We ran r2SCAN on Rh3IrCu in P-1 and found that its theoretical Eg^SOC is 0.00 eV.
When Ca2Au5Zn5 in Pmmm is calculated with r2SCAN, the theoretical Eg^SOC is 0.00 eV.